First-principles data

## gaseous WF5(OEt), name: ethoxopentafluorotungsten
ωB97M-V without VV10//ωB97X-D3(BJ) results
remark: not checked against measurements
average static electronic dipole polarizability: 11.6 Å^3